Computed values

Formula & Method & Result \\
\hline
(111) diamond surface with 2/3 ML F and 1/3 ML H coverage at a strain of +3% & our DFT code (LDA) & grafting energy 0.616 eV per site; ionisation potential 6.78 eV; electron affinity 2.85 eV \\
(111)-oriented silicon with 66.7% I and 33.3% H surface coverage & VASP (PBE) & grafting energy -0.363 eV per site \\